Relaxed structures from a DFT study of a neutral S atom on Si's site in clean Si(001)-2×1

They can include metastable forms and reference structures, such as a clean host or a free molecule. Learned potentials proposed many of the starting structures, and made any amorphous part.

A slab (H32SSi223), relaxed in r2SCAN+rVV10 with the first 64 atoms held:
256
Lattice="15.3748 0 0 0 15.3748 0 0 0 32.5" pbc="T T F"
H 1.133 1.922 6
H 2.711 1.922 6
H 4.977 1.922 6
H 6.554 1.922 6
H 8.82 1.922 6
H 10.398 1.922 6
H 12.664 1.922 6
H 14.242 1.922 6
H 1.133 5.766 6
H 2.711 5.766 6
H 4.977 5.766 6
H 6.554 5.766 6
H 8.82 5.766 6
H 10.398 5.766 6
H 12.664 5.766 6
H 14.242 5.766 6
H 1.133 9.609 6
H 2.711 9.609 6
H 4.977 9.609 6
H 6.554 9.609 6
H 8.82 9.609 6
H 10.398 9.609 6
H 12.664 9.609 6
H 14.242 9.609 6
H 1.133 13.453 6
H 2.711 13.453 6
H 4.977 13.453 6
H 6.554 13.453 6
H 8.82 13.453 6
H 10.398 13.453 6
H 12.664 13.453 6
H 14.242 13.453 6
Si 0 1.922 6.968
Si 3.844 1.922 6.968
Si 7.687 1.922 6.968
Si 11.531 1.922 6.968
Si 0 5.766 6.968
Si 3.844 5.766 6.968
Si 7.687 5.766 6.968
Si 11.531 5.766 6.968
Si 0 9.609 6.968
Si 3.844 9.609 6.968
Si 7.687 9.609 6.968
Si 11.531 9.609 6.968
Si 0 13.453 6.968
Si 3.844 13.453 6.968
Si 7.687 13.453 6.968
Si 11.531 13.453 6.968
Si 0 0 8.327
Si 3.844 0 8.327
Si 7.687 0 8.327
Si 11.531 0 8.327
Si 0 3.844 8.327
Si 3.844 3.844 8.327
Si 7.687 3.844 8.327
Si 11.531 3.844 8.327
Si 0 7.687 8.327
Si 3.844 7.687 8.327
Si 7.687 7.687 8.327
Si 11.531 7.687 8.327
Si 0 11.531 8.327
Si 3.844 11.531 8.327
Si 7.687 11.531 8.327
Si 11.531 11.531 8.327
Si 1.922 0 9.679
Si 5.765 0 9.688
Si 9.609 0 9.68
Si 13.453 0 9.688
Si 1.922 3.843 9.681
Si 5.766 3.843 9.688
Si 9.61 3.843 9.681
Si 13.453 3.843 9.689
Si 1.922 7.687 9.68
Si 5.765 7.687 9.688
Si 9.609 7.687 9.681
Si 13.453 7.687 9.688
Si 1.922 11.532 9.681
Si 5.766 11.531 9.688
Si 9.61 11.531 9.681
Si 13.453 11.531 9.689
Si 1.922 1.92 11.035
Si 5.765 1.921 11.05
Si 9.609 1.921 11.036
Si 13.453 1.921 11.05
Si 1.921 5.766 11.035
Si 5.765 5.765 11.05
Si 9.609 5.765 11.036
Si 1.922 9.609 11.035
Si 5.765 9.609 11.05
Si 9.609 9.609 11.036
Si 1.922 13.455 11.035
Si 5.765 13.454 11.05
Si 9.609 13.454 11.036
Si 13.453 13.454 11.05
Si 13.453 5.765 11.05
Si 13.453 9.609 11.05
Si 0.009 1.919 12.401
Si 3.834 1.92 12.401
Si 7.695 1.92 12.401
Si 11.523 1.92 12.402
Si 0.009 5.765 12.402
Si 3.835 5.766 12.401
Si 7.695 5.765 12.401
Si 11.523 5.766 12.402
Si 0.009 9.609 12.402
Si 3.835 9.609 12.401
Si 7.696 9.61 12.401
Si 11.523 9.609 12.402
Si 0.009 13.456 12.401
Si 3.834 13.455 12.401
Si 7.695 13.454 12.401
Si 11.523 13.455 12.401
Si 0.016 0 13.765
Si 3.833 0 13.764
Si 7.703 0 13.763
Si 11.521 0 13.764
Si 0.011 3.84 13.757
Si 3.826 3.843 13.758
Si 7.696 3.842 13.759
Si 11.515 3.843 13.759
Si 0.016 7.687 13.761
Si 3.833 7.688 13.761
Si 7.705 7.687 13.759
Si 11.523 7.688 13.761
Si 0.011 11.534 13.757
Si 3.826 11.533 13.758
Si 7.696 11.532 13.76
Si 11.515 11.533 13.759
Si 5.769 0 15.095
Si 13.456 0 15.099
Si 1.918 3.841 15.145
Si 5.759 3.841 15.089
Si 9.605 3.841 15.144
Si 13.451 3.839 15.087
Si 1.926 7.687 15.149
Si 5.77 7.687 15.09
Si 9.614 7.687 15.146
Si 13.458 7.687 15.095
Si 1.918 11.534 15.145
Si 5.759 11.534 15.089
Si 9.605 11.534 15.144
Si 13.451 11.536 15.087
Si 1.926 0 15.153
Si 9.612 0 15.15
Si 5.763 1.923 16.442
Si 13.45 1.924 16.444
Si 5.764 5.763 16.435
Si 13.458 5.757 16.434
Si 5.764 9.612 16.434
Si 13.458 9.617 16.434
Si 5.764 13.453 16.443
Si 13.45 13.45 16.445
Si 1.922 1.924 16.523
Si 9.608 1.923 16.52
Si 1.92 5.761 16.515
Si 9.612 5.763 16.513
Si 1.92 9.613 16.516
Si 9.612 9.612 16.513
Si 1.921 13.451 16.523
Si 9.607 13.452 16.52
Si 3.885 1.921 17.844
Si 7.644 1.923 17.84
Si 11.568 1.924 17.843
Si 15.332 1.926 17.842
Si 3.883 5.761 17.833
Si 7.647 5.759 17.829
Si 11.577 5.753 17.828
Si 15.335 5.762 17.838
Si 3.883 9.614 17.833
Si 7.646 9.617 17.829
Si 11.577 9.621 17.828
Si 15.335 9.613 17.838
Si 11.568 13.45 17.844
Si 15.332 13.449 17.842
Si 3.885 13.453 17.845
Si 7.645 13.453 17.841
Si 3.881 0 19.207
Si 7.603 0.001 19.197
Si 11.561 0 19.197
Si 15.291 0 19.193
Si 3.929 3.846 19.201
Si 7.655 3.845 19.202
Si 11.605 3.843 19.209
Si 15.332 3.846 19.208
Si 3.868 7.687 19.182
Si 7.606 7.688 19.17
Si 11.594 7.687 19.158
Si 15.293 7.687 19.19
Si 3.928 11.529 19.202
Si 7.655 11.53 19.202
Si 11.605 11.531 19.21
Si 15.332 11.529 19.208
Si 1.888 0.001 20.435
Si 9.575 0 20.434
Si 1.951 3.844 20.435
Si 1.89 7.688 20.431
Si 9.604 7.687 20.364
Si 1.951 11.531 20.435
Si 9.631 3.835 20.459
Si 9.63 11.538 20.46
Si 5.733 7.687 20.64
Si 5.741 -0.001 20.683
Si 13.423 0 20.666
Si 5.802 3.842 20.68
Si 13.472 3.851 20.689
Si 13.429 7.686 20.664
Si 5.802 11.532 20.681
Si 13.472 11.523 20.69
Si 9.662 5.799 21.716
Si 9.662 9.574 21.718
Si 1.92 1.923 21.768
Si 9.591 1.91 21.782
Si 1.919 5.767 21.766
Si 1.918 9.608 21.767
Si 1.919 13.453 21.768
Si 9.591 13.465 21.781
Si 5.771 1.923 22.091
Si 13.453 1.916 22.074
Si 5.744 5.789 22.062
Si 13.43 5.782 22.087
Si 5.743 9.585 22.063
Si 13.431 9.592 22.087
Si 5.77 13.452 22.091
Si 13.454 13.459 22.074
Si 7.844 5.847 23.184
Si 7.843 9.525 23.185
Si 0.109 1.812 23.316
Si 7.799 1.817 23.34
Si 3.729 2.03 23.315
Si 11.417 2 23.306
Si 3.723 5.662 23.321
Si 11.38 5.816 23.309
Si 0.102 5.875 23.308
Si 0.102 9.495 23.31
Si 11.381 9.556 23.309
Si 3.723 9.714 23.322
Si 3.729 13.346 23.315
Si 11.417 13.38 23.304
Si 0.109 13.559 23.315
Si 7.799 13.557 23.34
Si 0.986 3.846 24.046
Si 0.983 11.525 24.047
Si 2.848 0.001 24.052
Si 10.503 0.002 24.071
Si 8.696 3.852 24.084
Si 2.838 7.688 24.059
Si 8.69 11.521 24.084
S 8.402 7.685 24.419
Si 10.911 3.891 24.618
Si 10.906 11.485 24.606
Si 10.806 7.686 24.677
Si 8.289 0 24.812
Si 3.207 3.843 24.774
Si 0.618 7.685 24.772
Si 3.205 11.534 24.773
Si 0.628 15.373 24.773

A slab (H32SSi223), relaxed in r2SCAN+rVV10 with the first 64 atoms held:
256
Lattice="15.3748 0 0 0 15.3748 0 0 0 32.5" pbc="T T F"
H 1.133 1.922 6
H 2.711 1.922 6
H 4.977 1.922 6
H 6.554 1.922 6
H 8.82 1.922 6
H 10.398 1.922 6
H 12.664 1.922 6
H 14.242 1.922 6
H 1.133 5.766 6
H 2.711 5.766 6
H 4.977 5.766 6
H 6.554 5.766 6
H 8.82 5.766 6
H 10.398 5.766 6
H 12.664 5.766 6
H 14.242 5.766 6
H 1.133 9.609 6
H 2.711 9.609 6
H 4.977 9.609 6
H 6.554 9.609 6
H 8.82 9.609 6
H 10.398 9.609 6
H 12.664 9.609 6
H 14.242 9.609 6
H 1.133 13.453 6
H 2.711 13.453 6
H 4.977 13.453 6
H 6.554 13.453 6
H 8.82 13.453 6
H 10.398 13.453 6
H 12.664 13.453 6
H 14.242 13.453 6
Si 0 1.922 6.968
Si 3.844 1.922 6.968
Si 7.687 1.922 6.968
Si 11.531 1.922 6.968
Si 0 5.766 6.968
Si 3.844 5.766 6.968
Si 7.687 5.766 6.968
Si 11.531 5.766 6.968
Si 0 9.609 6.968
Si 3.844 9.609 6.968
Si 7.687 9.609 6.968
Si 11.531 9.609 6.968
Si 0 13.453 6.968
Si 3.844 13.453 6.968
Si 7.687 13.453 6.968
Si 11.531 13.453 6.968
Si 0 0 8.327
Si 3.844 0 8.327
Si 7.687 0 8.327
Si 11.531 0 8.327
Si 0 3.844 8.327
Si 3.844 3.844 8.327
Si 7.687 3.844 8.327
Si 11.531 3.844 8.327
Si 0 7.687 8.327
Si 3.844 7.687 8.327
Si 7.687 7.687 8.327
Si 11.531 7.687 8.327
Si 0 11.531 8.327
Si 3.844 11.531 8.327
Si 7.687 11.531 8.327
Si 11.531 11.531 8.327
Si 1.921 0 9.681
Si 5.766 0 9.688
Si 9.609 0 9.68
Si 13.453 0 9.688
Si 1.922 3.844 9.681
Si 5.766 3.844 9.688
Si 9.61 3.844 9.68
Si 13.453 3.844 9.687
Si 1.921 7.687 9.681
Si 5.766 7.687 9.688
Si 9.609 7.687 9.68
Si 13.453 7.687 9.687
Si 1.922 11.531 9.682
Si 5.766 11.531 9.688
Si 9.61 11.531 9.681
Si 13.453 11.531 9.688
Si 1.921 1.923 11.036
Si 5.766 1.922 11.049
Si 9.61 1.922 11.035
Si 13.452 1.922 11.049
Si 1.921 5.765 11.038
Si 5.766 5.766 11.049
Si 9.61 5.765 11.036
Si 13.453 5.765 11.049
Si 1.921 9.608 11.037
Si 5.766 9.609 11.049
Si 9.61 9.609 11.035
Si 13.452 9.608 11.048
Si 1.92 13.454 11.038
Si 5.766 13.453 11.049
Si 9.611 13.453 11.036
Si 13.453 13.453 11.049
Si 0.006 1.923 12.402
Si 3.836 1.923 12.399
Si 7.697 1.922 12.4
Si 11.523 1.923 12.401
Si 0.006 5.765 12.403
Si 3.836 5.766 12.401
Si 7.697 5.765 12.401
Si 11.524 5.766 12.402
Si 0.005 9.607 12.401
Si 3.836 9.608 12.4
Si 7.697 9.609 12.4
Si 11.524 9.608 12.401
Si 0.004 13.453 12.405
Si 3.836 13.455 12.4
Si 7.697 13.453 12.401
Si 11.525 13.454 12.402
Si 0.008 0.004 13.763
Si 3.835 0.003 13.759
Si 7.707 0 13.759
Si 11.524 0.002 13.761
Si 0.005 3.843 13.763
Si 3.829 3.844 13.759
Si 7.699 3.843 13.761
Si 11.516 3.844 13.761
Si 0.011 7.686 13.763
Si 3.837 7.686 13.761
Si 7.707 7.687 13.759
Si 11.524 7.688 13.762
Si 0.005 11.528 13.761
Si 3.827 11.531 13.756
Si 7.699 11.53 13.759
Si 11.517 11.531 13.758
Si 1.922 0 15.14
Si 5.773 0.002 15.089
Si 9.617 0 15.145
Si 13.452 0.008 15.104
Si 1.918 3.843 15.142
Si 5.763 3.841 15.091
Si 9.607 3.843 15.147
Si 13.444 3.844 15.1
Si 1.925 7.688 15.142
Si 5.775 7.686 15.092
Si 9.616 7.689 15.147
Si 13.454 7.687 15.103
Si 1.917 11.529 15.139
Si 5.761 11.531 15.087
Si 9.609 11.532 15.143
Si 13.446 11.529 15.097
Si 5.772 1.921 16.442
Si 5.775 5.762 16.44
Si 5.77 9.609 16.436
Si 5.764 13.453 16.432
Si 13.449 13.454 16.442
Si 1.916 1.921 16.51
Si 9.614 1.921 16.517
Si 13.44 1.931 16.46
Si 1.92 5.765 16.509
Si 9.616 5.766 16.516
Si 13.446 5.763 16.452
Si 1.923 9.609 16.512
Si 9.618 9.612 16.515
Si 13.45 9.609 16.452
Si 1.914 13.451 16.505
Si 9.613 13.453 16.513
Si 3.88 1.908 17.824
Si 7.658 1.917 17.839
Si 15.335 1.925 17.84
Si 3.886 5.763 17.824
Si 7.66 5.759 17.839
Si 15.338 5.766 17.836
Si 3.887 9.609 17.831
Si 7.655 9.622 17.829
Si 15.342 9.615 17.837
Si 3.875 13.445 17.818
Si 7.648 13.452 17.825
Si 11.569 13.455 17.841
Si 15.333 13.455 17.834
Si 11.555 1.933 17.867
Si 11.563 5.764 17.856
Si 11.568 9.616 17.854
Si 15.283 0.001 19.194
Si 3.915 3.837 19.169
Si 7.676 3.837 19.201
Si 15.337 3.848 19.198
Si 11.576 3.858 19.243
Si 3.881 7.681 19.186
Si 7.63 7.693 19.176
Si 11.572 7.687 19.209
Si 15.305 7.689 19.19
Si 3.925 11.532 19.185
Si 7.657 11.54 19.191
Si 11.602 11.542 19.212
Si 15.339 11.537 19.197
Si 3.861 15.359 19.18
Si 7.607 15.366 19.19
Si 11.56 15.373 19.207
Si 1.956 3.836 20.426
Si 1.905 7.685 20.433
Si 9.582 7.745 20.448
Si 1.954 11.532 20.427
Si 9.575 15.332 20.44
Si 1.882 15.365 20.429
Si 9.603 3.829 20.539
Si 9.624 11.56 20.451
Si 5.798 3.797 20.625
Si 5.761 7.719 20.64
Si 5.719 15.341 20.64
Si 13.42 0.004 20.677
Si 13.479 3.852 20.674
Si 13.442 7.703 20.665
Si 5.796 11.534 20.654
Si 13.484 11.543 20.674
Si 9.596 1.846 21.787
Si 1.916 1.915 21.757
Si 1.971 5.757 21.756
Si 9.711 5.838 21.754
Si 1.935 9.61 21.76
Si 9.618 9.655 21.774
Si 1.921 13.448 21.769
Si 9.598 13.45 21.803
Si 5.734 1.883 22.023
Si 5.729 5.747 21.952
Si 13.442 1.931 22.075
Si 13.484 5.785 22.055
Si 5.78 9.624 22.061
Si 13.463 9.619 22.068
Si 5.771 13.44 22.07
Si 13.447 13.463 22.081
S 7.829 5.787 23.119
Si 7.719 1.716 23.292
Si 0.109 1.821 23.31
Si 3.729 2.012 23.292
Si 11.408 2.025 23.322
Si 3.783 5.646 23.338
Si 11.466 5.711 23.333
Si 0.15 5.877 23.303
Si 0.125 9.507 23.301
Si 7.81 9.522 23.28
Si 3.75 9.721 23.297
Si 11.428 9.732 23.284
Si 3.739 13.336 23.307
Si 11.418 13.368 23.321
Si 7.787 13.55 23.333
Si 0.108 13.561 23.315
Si 8.79 3.698 23.556
Si 10.509 0.009 24.012
Si 1.018 3.843 24.038
Si 2.89 7.69 24.038
Si 10.553 7.719 23.993
Si 1.007 11.536 24.041
Si 8.7 11.53 23.991
Si 2.857 15.36 24.044
Si 10.798 3.88 24.718
Si 8.32 7.686 24.734
Si 0.637 0.003 24.761
Si 3.242 3.819 24.772
Si 0.67 7.69 24.756
Si 3.228 11.525 24.768
Si 10.901 11.535 24.754
Si 8.303 15.358 24.809

A slab (H32SSi223), relaxed in r2SCAN+rVV10 with the first 64 atoms held:
256
Lattice="15.3748 0 0 0 15.3748 0 0 0 32.5" pbc="T T F"
H 1.133 1.922 6
H 2.711 1.922 6
H 4.977 1.922 6
H 6.554 1.922 6
H 8.82 1.922 6
H 10.398 1.922 6
H 12.664 1.922 6
H 14.242 1.922 6
H 1.133 5.766 6
H 2.711 5.766 6
H 4.977 5.766 6
H 6.554 5.766 6
H 8.82 5.766 6
H 10.398 5.766 6
H 12.664 5.766 6
H 14.242 5.766 6
H 1.133 9.609 6
H 2.711 9.609 6
H 4.977 9.609 6
H 6.554 9.609 6
H 8.82 9.609 6
H 10.398 9.609 6
H 12.664 9.609 6
H 14.242 9.609 6
H 1.133 13.453 6
H 2.711 13.453 6
H 4.977 13.453 6
H 6.554 13.453 6
H 8.82 13.453 6
H 10.398 13.453 6
H 12.664 13.453 6
H 14.242 13.453 6
Si 0 1.922 6.968
Si 3.844 1.922 6.968
Si 7.687 1.922 6.968
Si 11.531 1.922 6.968
Si 0 5.766 6.968
Si 3.844 5.766 6.968
Si 7.687 5.766 6.968
Si 11.531 5.766 6.968
Si 0 9.609 6.968
Si 3.844 9.609 6.968
Si 7.687 9.609 6.968
Si 11.531 9.609 6.968
Si 0 13.453 6.968
Si 3.844 13.453 6.968
Si 7.687 13.453 6.968
Si 11.531 13.453 6.968
Si 0 0 8.327
Si 3.844 0 8.327
Si 7.687 0 8.327
Si 11.531 0 8.327
Si 0 3.844 8.327
Si 3.844 3.844 8.327
Si 7.687 3.844 8.327
Si 11.531 3.844 8.327
Si 0 7.687 8.327
Si 3.844 7.687 8.327
Si 7.687 7.687 8.327
Si 11.531 7.687 8.327
Si 0 11.531 8.327
Si 3.844 11.531 8.327
Si 7.687 11.531 8.327
Si 11.531 11.531 8.327
Si 1.922 0 9.682
Si 5.766 0 9.688
Si 9.61 0 9.681
Si 13.453 0 9.688
Si 1.921 3.844 9.681
Si 5.766 3.844 9.688
Si 9.609 3.844 9.68
Si 13.453 3.844 9.688
Si 1.922 7.687 9.681
Si 5.766 7.687 9.688
Si 9.61 7.687 9.68
Si 13.453 7.687 9.688
Si 1.921 11.531 9.681
Si 5.766 11.531 9.687
Si 9.609 11.531 9.68
Si 13.453 11.531 9.688
Si 1.921 1.923 11.037
Si 5.766 1.922 11.049
Si 9.61 1.922 11.035
Si 13.452 1.923 11.048
Si 1.921 5.766 11.037
Si 5.766 5.766 11.049
Si 9.61 5.766 11.036
Si 13.452 5.766 11.05
Si 1.92 9.609 11.036
Si 5.766 9.609 11.048
Si 9.61 9.609 11.035
Si 13.452 9.609 11.049
Si 1.92 13.452 11.038
Si 5.766 13.452 11.049
Si 9.611 13.453 11.036
Si 13.453 13.453 11.049
Si 0.005 1.924 12.401
Si 3.837 1.924 12.4
Si 7.697 1.922 12.4
Si 11.524 1.923 12.401
Si 0.006 5.766 12.404
Si 3.836 5.766 12.401
Si 7.697 5.766 12.401
Si 11.523 5.766 12.402
Si 0.006 9.608 12.402
Si 3.836 9.609 12.399
Si 7.697 9.609 12.4
Si 11.523 9.609 12.401
Si 0.005 13.452 12.405
Si 3.836 13.451 12.4
Si 7.697 13.453 12.401
Si 11.525 13.452 12.402
Si 0.005 0.003 13.761
Si 3.828 0.001 13.756
Si 7.699 0 13.759
Si 11.517 0.001 13.758
Si 0.012 3.844 13.763
Si 3.837 3.845 13.761
Si 7.707 3.844 13.759
Si 11.523 3.844 13.762
Si 0.005 7.687 13.764
Si 3.829 7.688 13.758
Si 7.698 7.688 13.76
Si 11.515 7.688 13.761
Si 0.009 11.527 13.763
Si 3.835 11.529 13.759
Si 7.706 11.53 13.759
Si 11.523 11.53 13.761
Si 1.918 0.002 15.139
Si 5.761 0 15.087
Si 9.608 -0.001 15.143
Si 13.446 0.002 15.096
Si 1.926 3.843 15.142
Si 5.775 3.845 15.092
Si 9.615 3.843 15.147
Si 13.454 3.845 15.102
Si 1.918 7.688 15.142
Si 5.763 7.69 15.092
Si 9.606 7.689 15.147
Si 13.444 7.687 15.099
Si 1.923 11.531 15.14
Si 5.773 11.529 15.09
Si 9.615 11.531 15.145
Si 13.452 11.523 15.104
Si 5.771 1.922 16.437
Si 5.775 5.769 16.44
Si 5.772 9.61 16.443
Si 5.764 13.453 16.432
Si 13.449 13.453 16.441
Si 1.925 1.922 16.511
Si 9.616 1.919 16.515
Si 13.45 1.922 16.451
Si 1.922 5.766 16.509
Si 9.614 5.766 16.516
Si 13.446 5.768 16.451
Si 1.918 9.61 16.51
Si 9.612 9.61 16.518
Si 13.439 9.6 16.46
Si 1.916 13.454 16.505
Si 9.611 13.453 16.513
Si 3.888 1.921 17.832
Si 7.655 1.91 17.83
Si 15.343 1.917 17.835
Si 3.887 5.766 17.826
Si 7.659 5.773 17.84
Si 15.338 5.765 17.834
Si 3.881 9.622 17.826
Si 7.657 9.615 17.842
Si 15.335 9.606 17.838
Si 3.876 13.46 17.82
Si 7.647 13.455 17.826
Si 11.569 13.452 17.839
Si 15.334 13.451 17.832
Si 11.567 1.916 17.852
Si 11.562 5.767 17.855
Si 11.554 9.598 17.866
Si 3.883 3.848 19.188
Si 7.629 3.839 19.178
Si 11.571 3.845 19.207
Si 15.307 3.842 19.188
Si 3.915 7.694 19.171
Si 7.674 7.694 19.204
Si 11.573 7.673 19.242
Si 15.337 7.683 19.196
Si 3.863 11.546 19.183
Si 7.605 11.542 19.193
Si 11.558 11.534 19.204
Si 15.284 11.53 19.191
Si 3.927 15.373 19.187
Si 7.656 15.367 19.193
Si 11.602 15.365 19.209
Si 15.342 15.369 19.193
Si 1.906 3.844 20.433
Si 9.582 3.788 20.448
Si 1.955 7.692 20.425
Si 1.882 11.538 20.428
Si 9.575 11.578 20.44
Si 1.955 15.373 20.427
Si 9.602 7.703 20.541
Si 9.625 15.348 20.45
Si 5.762 3.81 20.645
Si 5.796 7.733 20.63
Si 5.72 11.565 20.645
Si 13.443 3.829 20.661
Si 13.478 7.679 20.67
Si 13.42 11.527 20.671
Si 5.797 15.37 20.658
Si 13.485 15.363 20.668
Si 1.934 1.919 21.76
Si 9.621 1.878 21.773
Si 9.714 5.692 21.757
Si 1.97 5.772 21.757
Si 1.912 9.613 21.754
Si 9.595 9.688 21.785
Si 1.919 13.457 21.768
Si 9.599 13.46 21.805
Si 5.728 5.783 21.957
Si 5.734 9.647 22.03
Si 5.781 1.905 22.067
Si 13.464 1.913 22.062
Si 13.486 5.747 22.052
Si 13.441 9.6 22.068
Si 13.448 13.444 22.072
Si 5.771 13.464 22.078
S 7.83 5.745 23.122
Si 3.747 1.808 23.3
Si 11.432 1.804 23.282
Si 0.124 2.022 23.3
Si 7.815 2.006 23.281
Si 0.149 5.651 23.303
Si 11.47 5.822 23.334
Si 3.78 5.885 23.341
Si 3.723 9.517 23.291
Si 11.409 9.509 23.317
Si 0.104 9.705 23.308
Si 7.722 9.817 23.294
Si 0.105 13.342 23.311
Si 7.79 13.357 23.339
Si 11.424 13.544 23.317
Si 3.734 13.568 23.309
Si 8.788 7.83 23.555
Si 8.713 0 23.992
Si 2.883 3.84 24.039
Si 10.555 3.817 23.99
Si 1.013 7.685 24.039
Si 2.844 11.543 24.038
Si 10.521 11.529 24.01
Si 0.994 15.366 24.045
Si 8.323 3.841 24.736
Si 10.799 7.657 24.714
Si 3.217 0.003 24.768
Si 10.916 0.001 24.755
Si 0.663 3.836 24.757
Si 3.237 7.713 24.774
Si 0.625 11.524 24.761
Si 8.319 11.549 24.811
